First-principles data

La2SeS2 (P-3m1, trigonal)
functional: r²SCAN+rVV10 shifted to the HSE06 gap
optical absorption edge at 1 μm⁻¹ (direct transitions only): 3.20 eV
calculated onset energy in excess of the band gap Eg: 0.23 eV
optical absorption edge at 10 μm⁻¹ (direct transitions only): 3.56 eV
α_direct at λ = 589 nm: 0.00 per μm
photovoltaic efficiency limit of a 0.5 μm film from direct optical transitions: 2.7 %

Ba7Pd4Au (Cm)
functional: r²SCAN
C44: 4.5 GPa
C55: 9.9 GPa
C66: 14.9 GPa
C15: -2.3 GPa
C25: -0.4 GPa
C35: 0.7 GPa

Co3Cu (R-3m, rhombohedral)
functional: r²SCAN
absorption cross section per particle volume (C_abs/V) for a small sphere immersed in water, 400 to 700 nm: 15 μm²/μm³
absorption cross section per particle volume (C_abs/V) for a small sphere immersed in water, 700 to 1350 nm: 4.0 μm²/μm³

Ti4InAlC2 (P-6m2, hexagonal)
functional: r²SCAN
ε2^inter(3 eV): 14
ε2^inter(5 eV): 11